First-principles data

compound, symmetry, system, functional, CBM effective mass [m_e]
W2S3Te, P2/m, "two-dimensional (2D) nanosheet, thickness 1 layer", LDA, 0.45